compound; system; functional; remark; shortest Sb-Ni distance from the solute [angstrom]; shortest Sb-Ti distance from the solute [angstrom]; shortest Sb-Si distance from the solute [angstrom]; Bader charge on the Sb solute atom [e]; atomic volume of the Sb solute (Voronoi) [Å3]
substitutional Sb at a Si site of the coincidence interface joining Si-terminated NiSi2(111) to Ti-terminated TiN(111); most stable site, one solute atom per 0.88 nm², matched at 7:12 surface cells, rotated by 10.9°, TiN strained by -2.8% and -2.8%; r2SCAN; an idealized interface, with no sites tried inside the TiN; 2.46; 2.72; 2.87; -0.41; 16.5